Computed values

At the ωB97X-D3(BJ) level, gaseous Sb(SMe)3⁺ (doublet, cation of: tris(methanethiolato)antimony) shows a net Hirshfeld charge on the Sb atom of 0.45 e, a least positive Hirshfeld charge on one methanethiolato ligand of 0.09 e, a most positive Hirshfeld charge on one methanethiolato ligand of 0.24 e, a spin population (Hirshfeld) of the antimony atom of 0.00, a lowest Hirshfeld spin population on one methanethiolato ligand of -0.01 and a highest Hirshfeld spin population on one methanethiolato ligand of 0.51.
At the ωB97X-D3(BJ) level, gaseous SbCl3(OMe2)⁻ (doublet, in loosely held pieces, anion of: trichloro(dimethyl ether)antimony) shows a net Hirshfeld charge on the Sb atom of 0.23 e, a minimum Hirshfeld charge on a single Cl atom of -0.44 e, a maximum Hirshfeld atomic charge q_max(Cl) of -0.25 e, a spin population (Hirshfeld) of the antimony atom of 0.80, a least positive Hirshfeld spin population of any chlorine atom of 0.05 and a maximum Hirshfeld spin population ρ_s(Cl) of 0.06.